crystal & space group & system & theory & energy relative to the Pmm2 order with 44% unlike pairs [meV/atom] \\
\hline
WMo2CrC4 & Pmm2, #25 & Pmm2 order with 22% unlike pairs & SevenNet-l3i5 (machine-learned potential) & -11.53 \\